We ran HSEsol on Al2In2PAs3 (space group Pm) (remark: doubtful: it includes the strain energy of another functional's geometry) and found that its formation energy referenced to the Pm phases of In<sub>4</sub>PAs<sub>3</sub> and Al<sub>4</sub>PAs<sub>3</sub> is 6.767 meV atom⁻¹.